Calculated properties

At the HSE06 hybrid DFT level, In4NAs2P in R3m shows a computed energy band gap of 0.00 eV.